First-principles data

With harmonic transition-state theory on optB88-vdW//rev-vdW-DF2, we obtain for the reaction Cu(Me-amd)* → Cu(CH3NC(CH3)NCH2)* + H* on Al-terminated θ-CuAl2(001) precovered with 16.4 H per nm² (1.46 nm² cell, Me-amd: N,N'-dimethylacetamidinate) (remark: the same calculation in rev-vdW-DF2 missed its lab check on clean surfaces' barriers; the barrier may be too high, as the path starts above the reactants' lowest state; the surface itself rearranges; the layer rearranges into a higher form than its reference, and a lower one may exist; the search may have missed a lower arrangement of the layer; may include a further rebuilding of the surface; may be too fast, as any rise to the separated fragments isn't counted) a log10 of the reactive sticking probability at 300 °C, assuming no blocking by the layer of 0.0.
With r2SCAN+rVV10//rev-vdW-DF2, we obtain for the reaction Si3H8* + Cl* → SiH3SiH2SiH2* + HCl* on Ni/Si-terminated NiSi(111) precovered with 6.9 Cl per nm² (1.16 nm² cell) (remark: the same calculation in rev-vdW-DF2 missed its lab check on clean surfaces' barriers; the surface itself rearranges; it binds differently on the clean surface) a change in apparent activation energy relative to the clean surface, both measured from the gas phase of 0.70 eV.